* vacuum-separated Hf0.5Zr0.5O2 (112) slab containing 16 cation planes and constructed from the tetragonal structure (space group P42/nmc), Miller indices referred to a 3.6 × 3.6 × 5.2 Å cell, alternating Hf and Zr planes, clean surface: PBEsol on r2SCAN+rVV10 geometries (remark: not checked against measurements; it may have no barrier to the lower form; only metastable) γ_surf (mean of both faces) 1.6 J m-2, energy with respect to the bulk monoclinic (P21/c) phase 331.9 meV per cation, absolute value of the vacuum-level discontinuity across the film 0.01 eV
* a free-standing (100) film of 6 cation layers cut from monoclinic (P21/c) ZrO2, with 1 × (3 O replaced by 2 N) on each face per 28 Å² cell: one-shot HSE06 on r2SCAN+rVV10 orbitals and geometries (remark: not checked against measurements) γ_surf (mean of both faces, relative to the crystal and free NH3 and H2O at 0 K) 4.2 J m-2, energy with respect to the bulk monoclinic (P21/c) phase and isolated NH3 and H2O molecules at 0 K 1220.7 meV per cation, substitution energy relative to the bare film per 3 O replaced with 2 N, with NH3 as reactant and H2O as product (negative if favourable) 4.513 eV, ionization energy shift with respect to the bare film (referenced to the bulk band edge, average of both faces) -1.85 eV
* a free-standing (010) film of 8 cation layers cut from monoclinic (P21/c) HfO2, bare: r2SCAN on r2SCAN+rVV10 geometries (remark: not checked against measurements) γ_surf (mean of both faces) 1.6 J m-2, energy with respect to the bulk monoclinic (P21/c) phase 325.8 meV per cation, absolute value of the vacuum-level discontinuity across the film 0.00 eV